Simulation summary

We ran PBEsol ΔSCF on r²SCAN+rVV10 geometries on an N atom (bonded to 3 C, and to Ru of the surface) of intact adsorbed NMe3 on bare RuAl(110) (coverage 1.00 per nm²) (remark: its lab check passed, but had no case like this) and found that its Fermi-referenced N 1s XPS binding energy calibrated to a single measured peak is 400.29 eV.
We ran HSE06 ΔSCF on r²SCAN+rVV10 geometries on an N atom (in a molecule with no bond to the surface; bonded to 2 H and C; accepting an H bond from O, donating an H bond to O) of intact adsorbed BuNH2 on α-cristobalite SiO₂(101) surface with 4.9 single silanol groups per nm² (at a coverage of 0.61/nm²) (remark: its lab check passed, but had no case like this) and found that its N 1s binding energy (referenced to the vacuum level of the adsorbate-free surface, calibrated to one measured line) is 405.35 eV.
We ran r²SCAN ΔSCF on r²SCAN+rVV10 geometries on a surface N atom (bonded to H and Si, and to Hf of the adsorbate; accepting an H bond from N; 0.1 Å above the adsorbate-free surface's top heavy atom) beside the adsorbed product of the step N-Hf(NEtMe)3* + N2H4 → N-Hf(NEtMe)2(NHNH2)* + HNEtMe (earlier: Hf(NEtMe)4 binds at N-H and loses NEtMe as HNEtMe) on β-Si₃N₄(0001) (6.0 NH₂/nm², 6.0 NH/nm²) (at a coverage of 0.67/nm²) (remark: its lab check passed, but had no case like this; the product may have lower forms) and found that its N 1s binding energy (referenced to the vacuum level of the adsorbate-free surface, calibrated to one measured line) is 400.32 eV, its N 1s chemical shift referenced to the substrate's own N 1s line is -0.10 eV, its N 1s initial-state shift vs. the substrate line is -0.16 eV and its core-hole screening contribution to the N 1s BE shift relative to the substrate signal is 0.06 eV.
We ran r²SCAN ΔSCF on an N atom (bonded to 1 Al at 1.99 Å and 5 Ta at 2.19 to 2.28 Å; in the electrode's outer plane) in a stack of amorphous Al₂O₃ film with TaN(001) top and bottom electrodes and 4.8 × 10¹⁴ cm⁻² of extra oxygen (remark: atoms' shifts narrowly missed their lab check; one small model of the interface; the stack has a lower, rebuilt form) and found that its XPS binding energy of N 1s with respect to the Fermi level, calibrated to a single experimental line is 397.67 eV and its relative N 1s binding energy (mean line inside the electrode set to zero) is -0.48 eV.
We ran PBEsol ΔSCF on r²SCAN+rVV10 geometries on an N atom (in C10H24MoN3; bonded to C and Mo) of the adsorbed product of the step O-H* + Mo(NtBu)2(NMe2)2 → O-Mo(NtBu)2(NMe2)* + HNMe2 on HfO₂(1̄11) (monoclinic, hydroxylated, 2.3 terminal OH nm⁻² + 2.3 bridging OH nm⁻²) (at a coverage of 0.76/nm²) (remark: its lab check passed, but had no case like this; the product may have lower forms) and found that its N 1s binding energy (referenced to the vacuum level of the adsorbate-free surface, calibrated to one measured line) is 402.77 eV.
When an N atom (bonded to 2 C and Si, and to In of the surface) of intact adsorbed SiH3(NiPr2) on bare, unpassivated amorphous InGaZnO₄ (at a coverage of 0.86/nm²) is calculated with r²SCAN ΔSCF on r²SCAN+rVV10 geometries (remark: its lab check passed, but had no case like this; one small patch, and a learned potential made the glass; partly dissociated, with a bond stretched by over 18%; at best metastable, as a reacted form is lower; a bond of the surface opens), the N 1s binding energy (referenced to the vacuum level of the adsorbate-free surface, calibrated to one measured line) is 404.62 eV.
When an N atom (bonded to 2 C and Mo, and to Al of the surface) of intact adsorbed Mo(NMe2)4 on amorphous Al₂O₃ bearing 7.2 OH groups per square nanometer (at a coverage of 0.90/nm²) is calculated with PBEsol ΔSCF on r²SCAN+rVV10 geometries (remark: its lab check passed, but had no case like this; one small patch, and a learned potential made the glass; the surface is metastable, as it has a lower form; at best metastable, as a reacted form is lower), the N 1s binding energy (referenced to the vacuum level of the adsorbate-free surface, calibrated to one measured line) is 403.79 eV.
When an N atom (in C4H12N, which has no bond to the surface; bonded to 3 H and C; donating 2 H bonds to O) of reacted BuNH2 (turned into C4H12N (with H from the slab, with no bond to the surface)) on hydroxylated anatase TiO₂(001) at a terminal OH coverage of 4.7 nm⁻² (at a coverage of 0.78/nm²) is calculated with HSE06 ΔSCF on r²SCAN+rVV10 geometries (remark: the real surface's full reconstruction is left out; other products may be lower), the N 1s binding energy (referenced to the vacuum level of the adsorbate-free surface, calibrated to one measured line) is 407.35 eV.
We ran r²SCAN ΔSCF on r²SCAN+rVV10 geometries on an N atom (bonded to Ru of the surface) of reacted NF3 (split into N (on Ru) and 3 × F (on Ru)) on clean Ru(0001) (at a coverage of 0.99/nm²) (remark: its lab check passed, but had no case like this; other products may be lower) and found that its Fermi-referenced N 1s XPS binding energy calibrated to a single measured peak is 396.86 eV.
When an N atom (bonded to 2 C and Si, and to Al of the surface; one of 2 alike) of intact adsorbed SiMe2(NMe2)2 on bare NiAl(110) (coverage 1.08 per nm²) is calculated with RPBE ΔSCF on r²SCAN+rVV10 geometries (remark: its lab check passed, but had no case like this; the hole is probably overscreened in this small cell), the Fermi-referenced N 1s XPS binding energy calibrated to a single measured peak is 399.86 eV.
We ran r²SCAN ΔSCF on r²SCAN+rVV10 geometries on an N atom (bonded to 2 C and Ta; N-C 1.45 Å, N-Ta 2.06 Å; one of 4 alike) of intact adsorbed Ta(NMe2)5 on dimerized Si(100) (2×1) fully covered by OH/H pairs, one per dimer, with the OH groups in line along one side of the row (at a coverage of 0.85/nm²) (remark: its lab check passed, but had no case like this) and found that its N 1s binding energy (referenced to the vacuum level of the adsorbate-free surface, calibrated to one measured line) is 401.95 eV.
We ran r²SCAN ΔSCF on r²SCAN+rVV10 geometries on an N atom (in H4NSi2; bonded to 2 Si, and to Ta of the surface) of reacted trisilylamine (split into SiH2 (on N and Ta), 3 × H (on Ta) and H4NSi2 (on N and Ta)) on TaN(100) (cubic, clean, distorted) (at a coverage of 0.65/nm²) (remark: its lab check passed, but had no case like this; the thin slab distorts; the surface is metastable, as it has a lower form; the slab is probably too thin, so it may be 0.4 eV off; other products may be lower) and found that its Fermi-referenced N 1s XPS binding energy calibrated to a single measured peak is 397.07 eV, its N 1s chemical shift referenced to the substrate's own N 1s line is -1.36 eV, its N 1s initial-state shift vs. the substrate line is -2.33 eV and its core-hole screening contribution to the N 1s BE shift relative to the substrate signal is 0.97 eV.
We ran r²SCAN ΔSCF on r²SCAN+rVV10 geometries on an N atom (bonded to H and 2 C; donating an H bond to N) of gaseous N,N'-dimethyl-2,4-pentanediimine (enamine) (Hnacnac) (free molecule) and found that its N 1s XPS binding energy on the vacuum scale with single-line experimental calibration is 404.39 eV, its ΔBE(N 1s) vs. gas-phase NH₃ (reference N bonded to 3 H) is -1.13 eV, its initial-state component of the N 1s binding energy shift with respect to N coordinated by 3 H atoms in gaseous NH₃ is 0.74 eV and its final-state term of ΔBE(N 1s) vs. gas-phase NH₃ (reference N bonded to 3 H) is -1.87 eV.
We ran RPBE ΔSCF on r²SCAN+rVV10 geometries on an N atom (bonded to 2 C and Zr) of intact adsorbed Zr(NMe2)4 on clean CoSi₂(111) surface with Si–Co–Si trilayer termination (at a coverage of 0.91/nm²) (remark: its lab check passed, but had no case like this; the hole is probably overscreened in this small cell) and found that its Fermi-referenced N 1s XPS binding energy calibrated to a single measured peak is 398.07 eV.
We ran RPBE ΔSCF on r²SCAN+rVV10 geometries on an N atom (bonded to 3 F, and to Mo of the surface) of intact adsorbed NF3 on clean Mo(110) (at a coverage of 0.89/nm²) (remark: its lab check passed, but had no case like this; at best metastable, as a reacted form is lower) and found that its Fermi-referenced N 1s XPS binding energy calibrated to a single measured peak is 404.46 eV.
We ran r²SCAN ΔSCF on r²SCAN+rVV10 geometries on a surface N atom (bonded to H and 3 Al; level with the adsorbate-free surface's top heavy atom) beside reacted EtOH (split into C2H5O (on Al) and H (on N)) on bare AlN(10-10) (coverage 1.08 per nm²) (remark: its lab check passed, but had no case like this; other products may be lower) and found that its N 1s binding energy (referenced to the vacuum level of the adsorbate-free surface, calibrated to one measured line) is 402.18 eV, its N 1s chemical shift referenced to the substrate's own N 1s line is 1.08 eV, its N 1s initial-state shift vs. the substrate line is 0.31 eV and its core-hole screening contribution to the N 1s BE shift relative to the substrate signal is 0.77 eV.